Computed values

When Cu incorporated on the Al sublattice in YAG (Y3Al5O12) (on the 16a site with 6 O neighbours at a mean 1.92 Å) is calculated with HSE06 (remark: this method missed its lab check on levels), the PL FWHM (300 K, electron capture, initial charge 0) is 0.76 eV.